According to r2SCAN on r2SCAN+rVV10 geometries, a surface Hf atom (bonded to 5 O and H, and to C of the adsorbate; 0.8 Å below the adsorbate-free surface's top heavy atom) beside intact adsorbed GaMe3 on bare (001) surface of monoclinic HfO2 (coverage 0.95 per nm²) (remark: the surface is metastable, as it has a lower form) has a Bader charge of Hf (ground state) of 2.56 e and a Bader charge of Hf (with the core hole, counting its charge) of 2.65 e. According to r2SCAN, the complex formed by substitutional Al on the Si site and substitutional Al on the Si site in zircon-type HfSiO4 (charge 0) has a Bader charge of Hf (one atom 3.0 Å from the defect's centre) of 2.69 e, a Bader charge of O (mean over 2 atoms 3.4 Å from the defect's centre) of -1.44 e, a Bader charge of Hf (one atom 4.0 Å from the defect's centre) of 2.73 e, a Bader charge of O (one atom 4.1 Å from the defect's centre) of -1.48 e, a Bader charge of O (one atom 4.2 Å from the defect's centre) of -1.48 e and a Bader charge of Hf (one atom 4.3 Å from the defect's centre) of 2.71 e.